First-principles data

Pd3Bi2P in Cmcm was studied in r2SCAN, where its mean Pd Bader volume equals 18.9 Å3, its mean Bi Bader volume equals 26.4 Å3 and its mean P Bader volume equals 15.9 Å3.
Within r2SCAN, CaPt2InGe in P4/nmm, No. 129 is found to have a mean Ca Bader volume of 13.9 Å3, a mean Pt Bader volume of 25.7 Å3, a mean In Bader volume of 19.6 Å3 and a mean Ge Bader volume of 15.9 Å3.
K7Nb(SO4)6 in R-3, No. 148 was studied in r2SCAN, where its mean K Bader volume equals 20.5 Å3, its mean Nb Bader volume equals 9.0 Å3, its mean S Bader volume equals 3.7 Å3 and its mean O Bader volume equals 17.7 Å3.
Sc6C3Se2 in C2/m, No. 12 was studied in r2SCAN, where its mean Sc Bader volume equals 11.8 Å3, its mean C Bader volume equals 19.9 Å3 and its mean Se Bader volume equals 29.7 Å3.
La3NiAl4 in Pmmn, No. 59 was studied in r2SCAN, where its mean La Bader volume equals 25.6 Å3, its mean Ni Bader volume equals 22.4 Å3 and its mean Al Bader volume equals 24.1 Å3.
Mg2CrRh9 in P4/mmm, No. 123 was studied in r2SCAN, where its mean Mg Bader volume equals 4.9 Å3, its mean Cr Bader volume equals 9.5 Å3 and its mean Rh Bader volume equals 16.5 Å3.
Within r2SCAN+rVV10, Cs2LiCdSb2 in Ibam is found to have a mean Cs Bader volume of 41.4 Å3, a mean Li Bader volume of 4.3 Å3, a mean Cd Bader volume of 24.0 Å3 and a mean Sb Bader volume of 51.4 Å3.
La2ScPd4Sn3 in P-4m2 was studied in r2SCAN, where its mean La Bader volume equals 23.9 Å3, its mean Sc Bader volume equals 12.8 Å3, its mean Pd Bader volume equals 24.1 Å3 and its mean Sn Bader volume equals 23.6 Å3.
Within r2SCAN+U+rVV10, SrMnCl5 in C2/c, No. 15 is found to have a mean Sr Bader volume of 19.4 Å3, a mean Mn Bader volume of 9.6 Å3 and a mean Cl Bader volume of 30.3 Å3.
Within r2SCAN, ZrTi2Rh4As4 in Pm, No. 6 is found to have a mean Zr Bader volume of 13.4 Å3, a mean Ti Bader volume of 10.5 Å3, a mean Rh Bader volume of 18.0 Å3 and a mean As Bader volume of 18.9 Å3.
Within r2SCAN, Sc3AuN in Pm-3m, No. 221 is found to have a mean Sc Bader volume of 11.1 Å3, a mean Au Bader volume of 37.1 Å3 and a mean N Bader volume of 13.9 Å3.
VPd12Te3 in P4/mmm was studied in r2SCAN, where its mean V Bader volume equals 10.2 Å3, its mean Pd Bader volume equals 16.0 Å3 and its mean Te Bader volume equals 19.5 Å3.
Within r2SCAN, Nb5AlSn2 in I4/mcm, No. 140 is found to have a mean Nb Bader volume of 17.5 Å3, a mean Al Bader volume of 14.8 Å3 and a mean Sn Bader volume of 22.7 Å3.
CsMg2Zn2P3 in P-4m2, No. 115 was studied in r2SCAN, where its mean Cs Bader volume equals 37.3 Å3, its mean Mg Bader volume equals 6.1 Å3, its mean Zn Bader volume equals 16.2 Å3 and its mean P Bader volume equals 34.4 Å3.
Within r2SCAN, LaRhIrSb2 in P4/nmm, No. 129 is found to have a mean La Bader volume of 22.3 Å3, a mean Rh Bader volume of 21.0 Å3, a mean Ir Bader volume of 24.0 Å3 and a mean Sb Bader volume of 21.2 Å3.
Within r2SCAN, Hf4Ni3P8 in P-4m2 is found to have a mean Hf Bader volume of 12.4 Å3, a mean Ni Bader volume of 10.8 Å3 and a mean P Bader volume of 17.4 Å3.
Ba4MnSb4 in P4_2/nmc, No. 137 was studied in r2SCAN+rVV10, where its mean Ba Bader volume equals 31.3 Å3, its mean Mn Bader volume equals 15.9 Å3 and its mean Sb Bader volume equals 53.8 Å3.
Within r2SCAN, Zr2CuAs in Amm2 is found to have a mean Zr Bader volume of 15.9 Å3, a mean Cu Bader volume of 17.9 Å3 and a mean As Bader volume of 22.5 Å3.
W3CoB3 in Cmcm, No. 63 was studied in r2SCAN, where its mean W Bader volume equals 12.7 Å3, its mean Co Bader volume equals 9.7 Å3 and its mean B Bader volume equals 7.9 Å3.
AgHgCl4 in P21/c was studied in r2SCAN+rVV10, where its mean Ag Bader volume equals 17.6 Å3, its mean Hg Bader volume equals 21.4 Å3 and its mean Cl Bader volume equals 28.3 Å3.
Within r2SCAN+rVV10, Ba6Ga2NF in Fm-3m is found to have a mean Ba Bader volume of 31.1 Å3, a mean Ga Bader volume of 53.9 Å3, a mean N Bader volume of 17.4 Å3 and a mean F Bader volume of 14.4 Å3.
CaY4Zn5 in P4/mmm, No. 123 was studied in r2SCAN, where its mean Ca Bader volume equals 15.4 Å3, its mean Y Bader volume equals 17.6 Å3 and its mean Zn Bader volume equals 28.8 Å3.
V4ZnAsN2 in P-6m2, No. 187 was studied in r2SCAN, where its mean V Bader volume equals 9.5 Å3, its mean Zn Bader volume equals 17.9 Å3, its mean As Bader volume equals 17.9 Å3 and its mean N Bader volume equals 10.0 Å3.
Within r2SCAN, Sc4Ga3Sn in Imm2, No. 44 is found to have a mean Sc Bader volume of 12.9 Å3, a mean Ga Bader volume of 27.6 Å3 and a mean Sn Bader volume of 32.8 Å3.
CuTi4Se8 in F-43m, No. 216 was studied in r2SCAN, where its mean Cu Bader volume equals 14.6 Å3, its mean Ti Bader volume equals 9.8 Å3 and its mean Se Bader volume equals 28.6 Å3.
BaPuCl6 in R-3 was studied in r2SCAN+U, where its mean Ba Bader volume equals 28.7 Å3, its mean Pu Bader volume equals 18.0 Å3 and its mean Cl Bader volume equals 35.6 Å3.
CsTa2S4 in Pnnm, No. 58 was studied in r2SCAN+rVV10, where its mean Cs Bader volume equals 34.7 Å3, its mean Ta Bader volume equals 13.1 Å3 and its mean S Bader volume equals 25.1 Å3.
Within r2SCAN, ZrPdGa2 in Cmcm is found to have a mean Zr Bader volume of 15.1 Å3, a mean Pd Bader volume of 19.8 Å3 and a mean Ga Bader volume of 16.0 Å3.
Within r2SCAN, HfZn5 in P-62m, No. 189 is found to have a mean Hf Bader volume of 17.0 Å3 and a mean Zn Bader volume of 14.8 Å3.
Within r2SCAN+rVV10, CsHgPuSe3 in Cmcm, No. 63 is found to have a mean Cs Bader volume of 37.7 Å3, a mean Hg Bader volume of 24.3 Å3, a mean Pu Bader volume of 21.4 Å3 and a mean Se Bader volume of 35.6 Å3.
Within r2SCAN+rVV10, Y10Bi3Te3 in P-62m, No. 189 is found to have a mean Y Bader volume of 20.8 Å3, a mean Bi Bader volume of 40.8 Å3 and a mean Te Bader volume of 38.3 Å3.
La3Zn4In2 in C2/m, No. 12 was studied in r2SCAN, where its mean La Bader volume equals 24.6 Å3, its mean Zn Bader volume equals 22.8 Å3 and its mean In Bader volume equals 29.9 Å3.